Calculated properties

(0001) Mg2In2Se5 surface (space group P-3m1) | r2SCAN+rVV10 | E_vac − E_VBM 5.5 eV